DFT results

At the DFT (r2SCAN) level, H on an interstitial site of the Si-terminated NiSi$_{2}$(111) / N-terminated TiN(111) coincidence interface (1 solute per 0.88 nm², 7:12 surface unit cell match, twist angle 10.9°, TiN strain -2.8% and -2.8%) (remark: not checked against measurements; an idealized interface, with no sites tried inside the TiN; the conductor would break within itself first; the fracture surfaces are metastable) shows a free-surface segregation energy from an interstitial site in bulk NiSi$_{2}$ (negative if bound), solute on the TiN fracture surface of -3.21 eV.